Simulation summary

We ran PET-MAD-S 1.6 (machine-learned potential) on BaCa2Zn2CdIn (R-3m) (2/2 SL) and found that its shear modulus (Hill average) is 16.06 GPa, its Young's modulus (Hill average) is 40.99 GPa, its elastic constant C11 is 63.70 GPa, its elastic constant C12 is 23.44 GPa, its elastic constant C13 is 19.94 GPa and its elastic constant C33 is 34.36 GPa.

We ran DFT-HSE06 on Zr6Ge2N (P-31m) and found that its energy of formation is -0.58 eV per atom.

We ran RPA@r2SCAN on the tantalum molybdenum ruthenium silicide TaMoRu2Si2 (Pmm2) (1/1 SL) and found that its energy of formation is -0.41 eV per atom.

When Mg5Y intermetallic (Cmmm) is calculated with vdW-DF-cx, the calculated band gap is 0.00 eV.